- electron-impact cracking of Rh(CO)(NO) gas to Rh(CO)⁺ + NO + 2e⁻: CCSD(T)//ωB97X-D3(BJ) (remark: not checked against measurements; a large triples correction) thermochemical threshold energy at 0 K 10.37 eV
- the gas-phase ion-pair formation e⁻ + CFCl2I → CFClI⁺ + Cl⁻ + e⁻: ωB97M-V//ωB97X-D3(BJ) (remark: not checked against measurements) thermochemical threshold energy at 0 K 7.45 eV
- gas-phase dissociative ionization e⁻ + InMe2(nPr) → InMe(nPr) + CH3⁺ + 2 e⁻: B2GP-PLYP-D3(BJ)//ωB97X-D3(BJ) (remark: not checked against measurements) thermochemical threshold energy at 0 K 12.40 eV
- production of CF₃⁻ plus Si(CF₃) by dissociative attachment of a free electron to vapor-phase Si(CF₃)₂: CCSD(T)//ωB97X-D3(BJ) (remark: not checked against measurements) thermochemical threshold energy at 0 K 1.21 eV
- gas-phase dissociative electron attachment e⁻ + aniline → Ph⁻ + NH2: CCSD(T)//ωB97X-D3(BJ) (remark: not checked against measurements) thermochemical threshold energy at 0 K 3.28 eV
- gas-phase dissociative ionization e⁻ + AsH2Me → AsH2 + CH3⁺ + 2 e⁻: r2SCAN-D4//ωB97X-D3(BJ) (remark: not checked against measurements) thermochemical threshold energy at 0 K 12.59 eV
- gas-phase electron-impact dissociative ionization InH₃(C₂H₄) + e⁻ → C₂H₄⁺ + InH₃ + 2e⁻: r2SCAN-D4//ωB97X-D3(BJ) (remark: not checked against measurements) thermochemical threshold energy at 0 K 10.54 eV
- gas-phase dissociative ionization e⁻ + HfCl2(OtBu) → HfCl(OtBu)⁺ + Cl + 2 e⁻: B2GP-PLYP-D3(BJ)//ωB97X-D3(BJ) (remark: not checked against measurements) thermochemical threshold energy at 0 K 11.71 eV
- the gas-phase ion-pair formation e⁻ + RuF3(OH) → RuF2(OH)⁺ + F⁻ + e⁻: CCSD(T)//ωB97X-D3(BJ) (remark: not checked against measurements; a ground state's spin is unsure) thermochemical threshold energy at 0 K 9.91 eV
- gas-phase EI fragmentation CH₂FBr + e⁻ → [CH₂F]⁺ + Br + 2e⁻: r2SCAN-D4//ωB97X-D3(BJ) thermochemical threshold energy at 0 K 12.10 eV
- the gas-phase dissociative ionization e⁻ + VO(NH2)3 → V(NH2)3 + O⁺ + 2 e⁻: ωB97M-V//ωB97X-D3(BJ) (remark: not checked against measurements; unsure, as CCSD(T) disagrees) thermochemical threshold energy at 0 K 19.69 eV
- the gas-phase dissociative ionization e⁻ + ReOF → ReO⁺ + F + 2 e⁻: ωB97M-V//ωB97X-D3(BJ) (remark: not checked against measurements; a ground state's spin is unsure) thermochemical threshold energy at 0 K 14.51 eV